Relaxed structures from a DFT study of the reaction Co(Me-amd)2* → Co(CH3NC(CH2)NCH3)(Me-amd)* + H* on Si-terminated CoSi2(111) precovered with 6.1 I per nm²

They can include metastable forms and reference structures, such as a clean host or a free molecule. Learned potentials proposed many of the starting structures, and made any amorphous part.

A slab (Co48I9Si96), relaxed in rev-vdW-DF2 with the first 72 atoms held:
153
Lattice="13.1029 0 0 -6.5515 11.3475 0 0 0 32.5" pbc="T T F"
Si 4.368 0 6
Si 10.919 0 6
Si 1.092 1.891 6
Si 7.643 1.891 6
Si -2.184 3.783 6
Si 4.368 3.783 6
Si 1.092 5.674 6
Si 7.643 5.674 6
Si -2.184 7.565 6
Si 4.368 7.565 6
Si -5.46 9.456 6
Si 1.092 9.456 6
Co 2.184 0 6.772
Co 8.735 0 6.772
Co -1.092 1.891 6.772
Co 5.46 1.891 6.772
Co 2.184 3.783 6.772
Co 8.735 3.783 6.772
Co -1.092 5.674 6.772
Co 5.459 5.674 6.772
Co -4.368 7.565 6.772
Co 2.184 7.565 6.772
Co -1.092 9.456 6.772
Co 5.459 9.456 6.772
Si 0 0 7.544
Si 6.551 0 7.544
Si 3.276 1.891 7.544
Si 9.827 1.891 7.544
Si 0 3.783 7.544
Si 6.551 3.783 7.544
Si -3.276 5.674 7.544
Si 3.276 5.674 7.544
Si 0 7.565 7.544
Si 6.551 7.565 7.544
Si -3.276 9.456 7.544
Si 3.276 9.456 7.544
Si 2.184 0 9.088
Si 8.735 0 9.088
Si -1.092 1.891 9.088
Si 5.46 1.891 9.088
Si 2.184 3.783 9.088
Si 8.735 3.783 9.088
Si -1.092 5.674 9.088
Si 5.459 5.674 9.088
Si -4.368 7.565 9.088
Si 2.184 7.565 9.088
Si -1.092 9.456 9.088
Si 5.459 9.456 9.088
Co 0 0 9.861
Co 6.551 0 9.861
Co 3.276 1.891 9.861
Co 9.827 1.891 9.861
Co 0 3.783 9.861
Co 6.551 3.783 9.861
Co -3.276 5.674 9.861
Co 3.276 5.674 9.861
Co 0 7.565 9.861
Co 6.551 7.565 9.861
Co -3.276 9.456 9.861
Co 3.276 9.456 9.861
Si 4.368 0 10.633
Si 10.919 0 10.633
Si 1.092 1.891 10.633
Si 7.643 1.891 10.633
Si -2.184 3.783 10.633
Si 4.368 3.783 10.633
Si 1.092 5.674 10.633
Si 7.643 5.674 10.633
Si -2.184 7.565 10.633
Si 4.368 7.565 10.633
Si -5.46 9.456 10.633
Si 1.092 9.456 10.633
Si 3.197 1.893 12.165
Si 9.747 1.88 12.167
Si 0.05 3.777 12.18
Si 6.613 3.78 12.189
Si 3.199 5.662 12.165
Si 9.752 5.675 12.164
Si 0.063 7.563 12.189
Si 6.6 7.563 12.179
Si -3.353 9.447 12.165
Si 3.198 9.46 12.165
Si -6.492 11.346 12.188
Si 0.053 11.346 12.181
Co 4.344 3.779 12.877
Co 10.87 3.779 12.855
Co -2.205 7.563 12.875
Co 4.316 7.562 12.854
Co -2.231 11.345 12.854
Co 4.342 11.345 12.879
Co 1.107 1.896 13.22
Co 7.659 1.88 13.222
Co 1.106 5.657 13.207
Co 7.658 5.683 13.206
Co -5.447 9.444 13.209
Co 1.108 9.465 13.215
Si 5.404 1.882 13.482
Si 11.954 1.899 13.484
Si -1.148 5.663 13.483
Si 5.402 5.683 13.485
Si 5.4 9.446 13.484
Si -1.147 9.466 13.483
Si 8.819 3.783 13.837
Si 2.264 7.561 13.835
Si -4.281 11.343 13.836
Si 8.852 -0.001 13.866
Si 2.301 3.776 13.859
Si -4.252 7.564 13.851
Si 4.625 0.005 15.105
Si -1.932 3.764 15.106
Si 4.698 3.779 15.147
Si -1.858 7.558 15.142
Si 4.613 7.567 15.104
Si 4.698 11.34 15.152
Si 1.577 1.875 15.491
Si 8.131 1.889 15.493
Si 1.559 5.658 15.476
Si 8.104 5.668 15.476
Si -4.996 9.45 15.477
Si 1.573 9.45 15.487
Co -0.661 1.907 15.67
Co 5.892 1.87 15.669
Co -0.678 5.637 15.676
Co 5.871 5.705 15.679
Co 5.876 9.424 15.674
Co -0.669 9.479 15.674
Co 9.146 3.797 16.239
Co 2.585 7.541 16.232
Co -3.952 11.319 16.237
Co 2.682 3.768 16.331
Co -3.878 7.559 16.322
Co 2.686 11.341 16.339
Si 6.812 -0.001 16.531
Si 0.259 3.773 16.541
Si -2.675 5.668 16.619
Si 3.873 5.67 16.627
Si 6.807 7.564 16.555
Si -2.668 9.45 16.619
Si 3.904 1.878 16.67
Si 10.454 1.89 16.674
Si 6.815 3.785 16.667
Si 0.258 7.554 16.66
Si 3.889 9.44 16.671
Si -6.285 11.335 16.669
I 3.514 0.221 18.765
I 10.059 3.539 18.766
I 1.597 3.827 18.762
I 8.169 7.56 18.769
I 3.496 7.738 18.762
I 1.576 11.331 18.758
I 6.116 3.823 19.13
I -0.463 7.556 19.122
I 6.133 11.329 19.134
